crystal	symmetry	functional	remark	result	experiment
CuPd$_{3}$	Pmm2, #25	r²SCAN	-	lowest optical phonon at the zone centre (negative if imaginary) 75.18 cm⁻¹	-
CoYC	P4$_{2}$/mmc, #131	GGA-PBEsol	-	calculated band gap 0.00 eV	band gap = 0 eV (a metal, no gap)
SnZn$_{2}$SiAsP$_{3}$	P1, #1	DFT-LDA	doubtful	electron effective mass 0.18 electron masses	-
CrSc$_{2}$N$_{3}$	C2/m, #12	r²SCAN	-	bulk modulus 222 GPa	-